Simulation summary

Crystal; Space group; System; Theory; Remark; Result
AlFeLa₂O₆; R3̄, rhombohedral; -; r2SCAN+U and HSE06; -; "strongest infrared line 309 cm-1; strongest infrared line's intensity 3092 km/mol; total infrared intensity 10289 km/mol; highest polar longitudinal frequency 706 cm-1"
HgS; P63/m; -; HSE06 + spin-orbit coupling; -; "undoped Seebeck coefficient (600 K) -252 μV/K; undoped Seebeck coefficient (900 K) -195 μV/K"
AuTeI; P2₁/c, monoclinic; electrons as charge carriers; r2SCAN + spin-orbit coupling; The undoped crystal's own electrons and holes change the coefficient by 10 μV/K or more up to 10¹⁹ per cm³ at 900 K, and the second set's often at heavier doping and lower temperature too. Those values hang on the gap, and on giving electrons and holes the same relaxation time. r2SCAN usually makes a gap too narrow. HSE06 gives these bands a gap of 1.15 eV; "Seebeck coefficient at 900 K (doping 1e+18 per cm³) -221 μV/K; Seebeck coefficient at 900 K (doping 1e+19 per cm³) -494 μV/K; Seebeck coefficient at 900 K (doping 1e+20 per cm³) -347 μV/K; Seebeck coefficient at 900 K (doping 1e+21 per cm³) -154 μV/K"
VTl₃Se₄; I4̄3m, cubic; -; r2SCAN+rVV10; -; "rms displacement along one axis at 0 K (Tl) 0.053 Å; rms displacement along one axis at 0 K (V) 0.043 Å; rms displacement along one axis at 0 K (Se) 0.051 Å"
AlMg₂AgTe₄; I4̄2m, tetragonal; -; r2SCAN+rVV10 and r2SCAN; -; "largest shear thickness coupling k2 1.4 %; largest clamped film e31f 0.15 C/m²; largest harvesting figure 0.3 GPa"
K3HoV2O8; P-3m1; electrons; r2SCAN + spin-orbit coupling; -; "Seebeck coefficient at 600 K (doping 1e+18 per cm³) -716 μV/K; Seebeck coefficient at 600 K (doping 1e+19 per cm³) -518 μV/K; Seebeck coefficient at 600 K (doping 1e+20 per cm³) -323 μV/K; Seebeck coefficient at 600 K (doping 1e+21 per cm³) -147 μV/K"
2H-MoSe₂; P6₃/mmc, hexagonal; electrons as charge carriers; HSE06 + spin-orbit coupling; -; "Seebeck coefficient at 300 K (doping 1e+18 per cm³) -577 μV/K; Seebeck coefficient at 300 K (doping 1e+19 per cm³) -380 μV/K; Seebeck coefficient at 300 K (doping 1e+20 per cm³) -196 μV/K; Seebeck coefficient at 300 K (doping 1e+21 per cm³) -78 μV/K"
C₁₀H₆CaN₄O₄; I4₁/amd, tetragonal; electrons as charge carriers; r2SCAN + spin-orbit coupling; -; "highest power factor over relaxation time (300 K) 8.8 ×10¹⁰ W/(m K² s); highest power factor over relaxation time (600 K) 11 ×10¹⁰ W/(m K² s); highest power factor over relaxation time (900 K) 12 ×10¹⁰ W/(m K² s)"